Calculated properties

Calculations on the fourth intermediate in the aqueous cleavage of the Si-N bond of SiF3-NHSiF3 (a cluster model of silicon nitride) by water (helped by H3PO4) (3 further explicit waters, etchant at 1 mol/L, associative path; at this point: adduct) with B3LYP-D4/C-PCM yield a d(Si–N) for the bond to the leaving group of 2.068 Å.